Q: What does r2SCAN give for a neutral vacant Ba site (Va_Ba) (site 1 of 2) in LiBa3Ta2O9 in P-3m1 (30-atom supercell, referenced to the pure elements)?
A: The defect formation energy is 10.49 eV.

Task: estimate the PBEsol result for a neutral vacant H site (Va_H) in RbGaBiH in P3m1 (36-atom supercell, referenced to the pure elements).
Answer: defect formation energy 0.66 eV

Q: What does MACE-MPA-0 (machine-learned potential) give for a neutral H interstitial in ScBiSe in P4/nmm (24-atom cell, from the pure elements)?
A: The defect formation energy is 0.18 eV.

Q: What does SCAN+rVV10 give for a neutral Au vacancy in Mg2Pt5Au in Pbam (32-atom cell, from the pure elements) (remark: doubtful: it includes the strain energy of another functional's geometry)?
A: The defect formation energy is 1.79 eV.

Task: estimate the LDA result for a neutral vacant O site (Va_O) (site 4 of 7) in Cd3Zn4O7 in Cm (28-atom supercell, referenced to the pure elements) (remark: doubtful: it includes the strain energy of another functional's geometry).
Answer: defect formation energy 3.24 eV

Task: estimate the r2SCAN result for a neutral Xe interstitial defect (Xe_i) in Hf3Cu2Zn3 in P-62m (24-atom supercell, referenced to the pure elements).
Answer: defect formation energy 6.08 eV

Task: estimate the OFR2 result for a neutral B interstitial defect (B_i) in trititanium aluminide in I4/mmm (36-atom simulation cell, Ti-rich chemical potentials) (remark: doubtful: it includes the strain energy of another functional's geometry).
Answer: defect formation energy -0.18 eV

Task: estimate the r²SCAN+rVV10 result for a neutral Pb-on-S antisite in PbCd3SSe3 in Pmm2 (32-atom cell, from the pure elements) (remark: doubtful: it includes the strain energy of another functional's geometry).
Answer: defect formation energy 2.69 eV

Task: estimate the PET-OMAD-S+D3(BJ) (machine-learned potential) result for a neutral Te antisite on the Se site (Te_Se) (site 2 of 5) in Cd8Se5Te3 in Pm (32-atom supercell, referenced to the pure elements).
Answer: defect formation energy 0.43 eV

Q: What does MACE-MPA-0 (machine-learned potential) give for a neutral Ga antisite on the P site (Ga_P) (site 3 of 3) in In3Ga2P5 in C2 (30-atom supercell, referenced to the pure elements)?
A: The defect formation energy is 1.15 eV.

Q: What does PBEsol give for a neutral H interstitial defect (H_i) in ZrTa2AlC2 in P6_3/mmc (48-atom supercell, referenced to the pure elements)?
A: The defect formation energy is 0.08 eV.

Task: estimate the PET-OMAD-S (machine-learned potential) result for a neutral vacant Ge site (Va_Ge) (site 3 of 3) in Ge3Si6C in Imm2 (50-atom supercell, referenced to the pure elements).
Answer: defect formation energy 2.03 eV